Computed values

[rev-vdW-DF2//r2SCAN+rVV10] bare Ru(0001) following fluorine adsorption, 7.9 × 10¹⁴ cm⁻² F added, removal of one surface atom as RuF5(g), 0.76 nm² cell (remark: not checked against measurements; an upper bound): minimum removal energy over the sites sampled, any ligands coming from the surface = 7.15 eV
[LAK on r2SCAN geometries] amorphous In-Ga-Zn oxide (In:Ga:Zn = 1:3:6), Ga atom (bonded to 4 O; to 5 O without the defect; 3.58 Å from the defect) at interstitial H (charge -1; as a hydroxyl; nearest metals Zn at 2.4 Å, Zn at 2.5 Å, Ga at 2.8 Å, Ga at 2.9 Å and Zn at 2.9 Å) (remark: such values missed their lab check; a learned potential made the glass; it may ionize in a larger cell; metals trap two of the electrons, and in HSE06 such forms are almost never as stable as charge +1; the sign means little, as η is near 1): quadrupole interaction constant C_Q of the ⁷¹Ga nucleus = 24.4 MHz
[r2SCAN] Y,Gd-codoped t-HfO₂ (P42/nmc) with 6.25% Y and 6.25% Gd on the cation sublattice and 3.12% of O sites vacant for charge compensation, stress-free, one quasi-random Hf28Y2Gd2O62 cell (remark: not checked against measurements; the tetragonal cell is distorted, and is tetragonal only on average): short lattice constant of the pseudocubic cell = 5.125 angstrom, intermediate axis length of the pseudocubic unit cell = 5.127 angstrom, longest pseudocubic lattice constant = 5.143 angstrom
[r2SCAN ΔSCF on r2SCAN+rVV10 geometries] pristine Mo(110), Pt atom (bonded to 3 C, and to 3 Mo of the surface) of intact adsorbed Pt(MeCp)Me3, coverage 0.89 per nm² (remark: its lab check passed, but had no case like this; partly dissociated, with a bond stretched by over 18%; its calibration, in a metal, may not carry over; less sure for a transition metal in a compound): Pt 4f7/2 binding energy (referenced to the Fermi level, calibrated to one measured line) = 72.52 eV
[HSE06] 4H-SiC (space group P63mc), N on C's site next to interstitial H, 4H polytype, charge +1, spin 1/2, on the quasi-cubic site of C, about Cs symmetry, nucleus: Si with 4 C at 1.88 to 1.90 Å, 3.94 Å from the atom with the most spin, mean of 2 alike (remark: this charge is never the stable one; the isotropic part lacks core polarization): isotropic ²⁹Si hyperfine parameter A_iso = -28.0 MHz, A_dip(²⁹Si) (A∥ = A_iso + 2A_dip) = -4.29 MHz
[r2SCAN] GaN (gallium mononitride), V_Ga–Fᵢ, in its lowest form at each charge (remark: not checked against measurements): relaxation volume at charge -1, Fermi level at the top of the valence band = 6.9 Å^3, ΔV_rel (q = -1, EF = EC) = 1.2 Å^3, formation energy shift per percent of tensile biaxial (001) strain, q = -1, at EF = EV = -99 meV/%, strain derivative of the defect formation energy for uniaxial stress along [100] (tensile strain positive), charge state -1, EF at the VBM, minimum over defect orientations = -59 meV/%, upper limit over orientations of the formation energy vs. tensile strain slope, uniaxial stress along [100], charge -1, Fermi energy at the valence band edge = -7 meV/%
[r2SCAN] V_O + N near the interface of a-HfO₂ on a-InGaZn₄O₇, 0.9 Å into the amorphous InGaZn4O7 from interface 2 (remark: one site in one model; a nearby site is lower; a lower state of another sort isn't counted; a lower structure may be missing; includes a wider rearrangement of the stack; not checked against measurements): energy released on binding a free N atom, with the defect in charge state +2 both before and after = 5.08 eV, energy released on binding a free N atom, with the Fermi level at the valence-band maximum of amorphous InGaZn₄O₇ = 7.51 eV
[r2SCAN] amorphous InZnO_x (In/Zn = 2/1), H atom (of a hydroxyl; nearest O at 0.980 and 2.07 Å; its O has Zn at 2.14 Å (which has 5 O), In at 2.17 Å (6 O), In at 2.22 Å (6 O)) at interstitial H (charge +1; as a hydroxyl; nearest metals In at 2.6 Å, In at 2.6 Å, Zn at 2.7 Å, Zn at 2.8 Å and Zn at 3.0 Å) (remark: such values missed their lab check, which had only other elements; a learned potential made the glass; includes a lasting rearrangement of the glass): ²H quadrupole coupling constant C_Q = 0.251 MHz, quadrupole asymmetry parameter η = 0.05